Calculated properties

According to HSE06 hybrid DFT, CuGeAsTe (R3m) has a formation energy of -0.08 eV/atom.
At the SCAN+rVV10 level, chalcopyrite-ordered In$_{0.5}$Ga$_{0.5}$As shows a formation energy of -0.32 eV/atom.
At the SevenNet-l3i5+D3(BJ) (machine-learned potential) level, RhSbSe (P2$_{1}$3) shows a formation energy of -0.61 eV/atom.
According to r2SCAN meta-GGA, MgTiCu2 (Fm-3m) has a formation energy of -0.09 eV/atom.
At the BEEF-vdW level, CsKPt$_{3}$Se$_{4}$ (Fmm2) shows a formation energy of -0.69 eV/atom.
According to r2SCAN meta-GGA, Sn3GeSe8 (C2) has a formation energy of -0.37 eV/atom.
At the r2SCAN meta-GGA level, ZrTiCl$_{5}$F (I4mm) (remark: not the ground state) shows a formation energy of -2.17 eV/atom.
According to DFT (PBEsol), LaAlCN$_{2}$O$_{2}$ (P3m1) has a formation energy of -1.55 eV/atom.
At the HSE06 hybrid DFT level, Ni$_{2}$CuIn (P4/mmm) (remark: doubtful: it includes the strain energy of another functional's geometry) shows a formation energy of -0.09 eV/atom.
According to DFT-LDA, Y$_{2}$Cu$_{2}$Te (P$\bar{6}$m2) has a formation energy of -0.72 eV/atom.
According to HSE06 hybrid DFT, Al$_{4}$BP$_{5}$ (R3m) (remark: doubtful: it includes the strain energy of another functional's geometry) has a formation energy of -0.50 eV/atom.
According to OFR2, Ga$_{4}$AlNSb$_{4}$ (R3m) (remark: doubtful: it includes the strain energy of another functional's geometry) has a formation energy of 0.02 eV/atom.